Computed values

ScAlN2(010) (Pmc21) [wurtzite (10-10)] with a BaO2(001) (I4/mmm) overlayer was studied in r2SCAN+rVV10 with HSE06 band edges, where its ΔE_v (BaO2 relative to ScAlN2) equals -1.08 eV and its ΔE_c (BaO2 relative to ScAlN2) equals -1.44 eV.
InRu on amorphous SiO2 was studied in r²SCAN (remark: a learned potential made the glass), where its effective gate work function φ_m,eff equals 4.01 eV, its work function of the separated electrode equals 4.14 eV and its unrelaxed work of adhesion equals 0.114 J m-2.